{"compound": "reaction Co(iPr-amd)2* + H* → Co(iPr-amd)* + HiPr-amd* on Co(0001)", "system": "HiPr-amd: N,N'-diisopropylacetamidine, iPr-amd: N,N'-diisopropylacetamidinate", "method": "optB88-vdW//rev-vdW-DF2", "remark": "the same calculation in rev-vdW-DF2 missed its lab check; the saddle is only one stage's, and another may be higher; the barrier may be far too high, as the path may not begin at the reactant's lowest pose; DFT didn't follow the whole path", "activation barrier from the separately adsorbed reactants [eV]": 2.37}